DFT results

Task: estimate the r2SCAN result for an O atom (bonded to 1 Ga and 2 Zn; 2.78 Å from the defect) at an O vacancy holding two H (charge +2; as one H on metal and a hydroxyl; the missing O was bonded to 1 Ga and 2 Zn; nearest metals Ga at 1.7 Å, Zn at 2.1 Å, Zn at 2.1 Å, Zn at 2.9 Å and Zn at 3.8 Å) in amorphous oxide of Ga and Zn in the atomic ratio 1:1 (remark: not checked against measurements; a learned potential made the glass; without the cell's charged background, about 0.2 eV higher per unit of positive charge; with the core hole its sign may differ).
Answer: initial-state contribution to the O 1s binding energy shift from the average over O atoms in the defect-free film 0.08 eV and initial-state ΔBE(O 1s) vs. the same atom without the defect 0.48 eV

Task: estimate the HISS result for a Si dangling bond (backed by three O) near the interface of SiO2 on the polar faces of 4H-SiC (4.6 Å into the amorphous SiO2 from interface 1, the Si face, (0001), of 4H-SiC against SiO2, total charge 0, reaction: Si• + H2S → Si-SH + H) (remark: one path at one site in one model; an end point may not be fully relaxed; not checked against measurements).
Answer: reverse barrier 0.16 eV